DFT results

r²SCAN+U predicts that trigonal VPbNaF6 (P-31c, no. 163) has an EFG Vzz (Na) of 0.60 ×10²¹ V/m², an EFG asymmetry (Na) of 0.00, an absolute value of eQV_zz/h at the sodium nucleus of 1.52 MHz, a highest zero-field quadrupole resonance frequency of the Na nuclei of 0.760 MHz, an EFG Vzz (Pb) of -1.88 ×10²¹ V/m² and an EFG asymmetry (Pb) of 0.00.
r²SCAN+rVV10 predicts that C12H14MgN4O10 (P-1) has an EFG Vzz (Mg) of -0.85 ×10²¹ V/m², an EFG asymmetry (Mg) of 0.19, an absolute value of eQV_zz/h at the magnesium nucleus of 4.10 MHz and a highest zero-field quadrupole resonance frequency of the Mg nuclei of 1.22 MHz.
r2SCAN predicts that filled skutterudite Fe4NpP12 has an EFG Vzz (Np) of 0.00 ×10²¹ V/m², an EFG Vzz (Fe) of 2.17 ×10²¹ V/m², an EFG asymmetry (Fe) of 0.00, an EFG Vzz (P) of -6.06 ×10²¹ V/m² and an EFG asymmetry (P) of 0.47.
r²SCAN+rVV10 gives monoclinic Ag2Ca6NS (P21/c, no. 14) an EFG Vzz (Ag) of -4.92 ×10²¹ V/m², an EFG asymmetry (Ag) of 0.43, an EFG Vzz (N) of -0.36 ×10²¹ V/m², an EFG asymmetry (N) of 0.36, an absolute value of eQV_zz/h at the nitrogen nucleus of 0.178 MHz and a highest zero-field quadrupole resonance frequency of the N nuclei of 0.149 MHz.
r2SCAN gives orthorhombic Zn2CuSc (Cmcm, no. 63) an EFG Vzz (Sc) of 1.86 ×10²¹ V/m², an EFG asymmetry (Sc) of 0.11, an absolute value of eQV_zz/h at the scandium nucleus of 9.87 MHz, a highest zero-field quadrupole resonance frequency of the Sc nuclei of 2.11 MHz, an EFG Vzz (Cu) of 4.09 ×10²¹ V/m² and an EFG asymmetry (Cu) of 0.32.
r2SCAN gives SrY3S4 (Cmmm) an EFG Vzz (Sr) of 0.80 ×10²¹ V/m², an EFG asymmetry (Sr) of 0.76, an absolute value of eQV_zz/h at the strontium nucleus of 5.88 MHz and a highest zero-field quadrupole resonance frequency of the Sr nuclei of 0.933 MHz.
r2SCAN predicts that L12 InNi3 has an EFG Vzz (Ni) of -0.70 ×10²¹ V/m², an EFG asymmetry (Ni) of 0.00, an absolute value of eQV_zz/h at the nickel nucleus of 2.74 MHz, a highest zero-field quadrupole resonance frequency of the Ni nuclei of 1.37 MHz and an EFG Vzz (In) of 0.00 ×10²¹ V/m².
r²SCAN+rVV10 gives triclinic C14H10FN3O (P-1, no. 2) an EFG Vzz (O) of -12.8 ×10²¹ V/m², an EFG asymmetry (O) of 0.55, an absolute value of eQV_zz/h at the oxygen nucleus of 7.95 MHz, a highest zero-field quadrupole resonance frequency of the O nuclei of 2.26 MHz, an EFG Vzz (F) of 27.4 ×10²¹ V/m² and an EFG asymmetry (F) of 0.14.